Computed values

[r2SCAN+rVV10] Zn-Zr co-doped wurtzite AlN with 8.33% Zn and 8.33% Zr on the cation sites, (0001) film with εxx = εyy = +1% in the film plane, one Al40Zn4Zr4N48 SQS supercell, all dipoles reversed together via the layered hexagonal structure: volume per cation at the transition state = 19.84 Å3, saddle-point c/a ratio = 1.403, computed energy band gap (at the transition state) = 2.18 eV
[RPBE//rev-vdW-DF2] the reaction MoCp2Cl2* → MoCpCl2* + (Cp)* on Mo(110) precovered with 14.3 Al per nm², 1.75 nm² cell (remark: the clean surface's value is doubtful; the clean surface was searched harder than the layer; only an estimate, as no saddle converged; it binds differently on the clean surface): ΔETS relative to the clean surface (gas-phase reference for both) = 1.44 eV
[ωB97M-V//ωB97X-D3(BJ)] the gas-phase dissociative electron attachment e⁻ + LaCl2(OEt) → LaCl2 + OEt⁻ (remark: not checked against measurements): thermodynamic energy threshold E_thr at 0 K = 3.47 eV
[r2SCAN] wurtzite GaN, H_i-In_Ga, most favourable atomic arrangement for each defect charge (remark: not checked against measurements): relaxation volume ΔV_rel of the +1 charge state, Fermi energy at the valence band edge = 11.0 Å3, trace of the relaxation volume tensor for q = +1, EF at the CBM = 16.7 Å3, sensitivity of the defect formation energy to biaxial tensile strain in the (001) plane, charge state +1, electron chemical potential at the VBM = -221 meV/%, rate of change of the formation energy with uniaxial-stress tensile strain along [100], q = +1, Fermi energy at the valence band edge, lowest value over orientations = -105 meV/%, maximum strain derivative of the defect formation energy over orientations, uniaxial tension along [100], charge state +1, Fermi level at the VBM = -59 meV/%